Compound; System; Method; Remark; Reaction energy (from the separated reactants to the adsorbed products) [eV]; Reaction energy (from the separated reactants to the separated products) [eV]; Desorption energy of the gaseous product [eV]
a-Ta2O5 slab with 4.7 surface OH per nm²; reaction O-H* + Ru(EtCp)(dmpd) → O-Ru(dmpd)* + EtCpH (Ru(EtCp)(dmpd) = (2,4-dimethylpentadienyl)(ethylcyclopentadienyl)ruthenium), 1.27 nm² cell; r²SCAN+rVV10; "not checked against measurements; one patch of a glass that a learned potential made; the slab has a lower form"; -0.79; 1.26; 2.04